Calculated properties

## K2ThS3 (C2/m), temperature: 600, carriers: electrons, doping: 19
DFT-r2SCAN results
ratio of the maximum n-type power factor along the best axis to the worst-axis power factor at the same carrier concentration (AMSET, 600 K): 1.3
zT_max (n-type, 600 K, assumed κ_lat): 0.16
deformation potential constant E1 for electrons: 2.9 eV
clamped-ion permittivity ε∞ used for AMSET transport calculations: 4.1

## zincblende MgTe, temperature: 600, carriers: electrons, doping: 19
DFT-r2SCAN results
ratio of the maximum n-type power factor along the best axis to the worst-axis power factor at the same carrier concentration (AMSET, 600 K): 1.0
zT_max (n-type, 600 K, assumed κ_lat): 0.40
deformation potential constant E1 for electrons: 3.4 eV
clamped-ion permittivity ε∞ used for AMSET transport calculations: 5.0
total (electronic + ionic) dielectric constant passed to AMSET: 7.3
polar phonon effective energy ħω_eff: 36 meV